DFT results

InGaAs2 (space group I-42d), (001) surface, ending in half a plane of As over InGa
functional: r2SCAN+rVV10
surface energy: 1.00 J/m²

Y2As4O9 (010) (space group P-1), outermost layer O, subsurface Y
functional: r2SCAN
surface energy: 0.80 J/m²

Y3GaO6 (space group Cmc21), (010) surface, ending in 2 O over O and 3 Y
functional: r2SCAN
surface energy: 1.91 J/m²

Ge4Te3Se (space group R3m), (11-20) surface, ending in half a plane of Te over Ge
functional: r2SCAN+rVV10
surface energy: 0.41 J/m²

FeNb3S6 (space group P6322), (0001) surface, ending in half a plane of Fe over 3 S
functional: r2SCAN
surface energy: 0.62 J/m²

ZnY2O4 (100) (space group C2/m), outermost layer O, subsurface O and Y
functional: r2SCAN
surface energy: 0.71 J/m²

PtHfSr (001) (space group P4/nmm), outermost layer Sr, subsurface Pt
functional: r2SCAN
surface energy: 0.41 J/m²

GaMg2SbN4 (010) (space group Pmn2_1), outermost layer Mg2N2, subsurface GaSbN2
functional: r2SCAN
surface energy: 1.33 J/m²

Ho2Cu(SO4)2(TeO3)2 (space group P-1), (010) surface, ending in O over O and Te
functional: r2SCAN
surface energy: 0.36 J/m²

Au3Hf (021) (space group Pmmn), outermost layer Au3Hf, subsurface Au3Hf
functional: r2SCAN
surface energy: 1.18 J/m²

CrB2F8 (110) (space group C2/c), outermost layer F, subsurface 3 F
functional: r2SCAN+U
surface energy: 0.21 J/m²

MnLiPO4 (011) (space group Cmcm), outermost layer Li, subsurface 4 O, P and 2 Mn
functional: r2SCAN+U
surface energy: 0.75 J/m²